Co1 Ni4 Pd1 in P3m1, [112̄0] axis strained by +2.4%, remaining dimensions unchanged
functional: EAM (force field)
lowest optical-branch frequency at the BZ center (negative for an imaginary mode): 54.61 1/cm

BeZnSe2 in P3m1, -4.5% uniaxial strain along [0001]
functional: PET-MAD-S 1.6 (machine-learned potential)
mean phonon thermal conductivity κph at a temperature of 300 K: 22.69 W/(m K)
κL perpendicular to c at 300 K: 24.96 W/(m K)
lattice thermal conductivity κL along c at 300 K: 18.15 W/(m K)
isotopically pure lattice thermal conductivity κ_pure at 300 K, averaged over x, y and z: 24.83 W/(m K)

K1 Rh1 S1 Se1 in R3m
functional: PET-MAD-S 1.6 (machine-learned potential)
remark: without LO-TO splitting
highest optical phonon frequency at Γ: 288 1/cm

Ca1 S4 Sb2 in R3̄m
functional: r²SCAN+D3(BJ)
atomic volume: 24.0 A^3/atom

Cu2 Mn1 Pt1 in I4/mmm, [110] axis strained by +4.5%, remaining dimensions unchanged
functional: PBEsol
remark: without LO-TO splitting
highest optical phonon frequency at Γ: 225 1/cm

S5 Se3 Sn4 in P3m1
functional: LDA
electron effective mass m*: 0.30 m₀

Ba3 La1 O9 Y3 in R3
functional: PBEsol
atomic volume: 17.4 A^3/atom

As1 Au1 Ca1 in P6̄m2
functional: PET-MAD-S 1.6 (machine-learned potential)
shear modulus (VRH average): 25.90 GPa
Young's modulus (Voigt–Reuss–Hill average): 67.68 GPa
C11: 125.4 GPa
C12: 65.67 GPa
C13: 24.72 GPa
C33: 76.91 GPa

O1 Rb6 Te2 in P3̄m1, fixed Cs₆OTe₂ cell
functional: HSE06
calculated smallest direct gap: 2.095 eV

Ba2 Pb1 S1 Se3 Sn1 in Pm, uniaxial strain ∥ [001]: +2%
functional: PBEsol
average Poisson strain: -0.699 %

NaCdPTe4 in I-4
functional: PBEsol
atomic volume: 36.3 A^3/atom

Ag2 In1 Ta1 in P2/m
functional: PBEsol
Voigt-Reuss-Hill Poisson ratio ν_VRH: 0.388
speed of sound (longitudinal, polycrystalline): 3.806 km s⁻¹
polycrystalline shear wave velocity: 1.631 km s⁻¹
θD^el: 209.1 K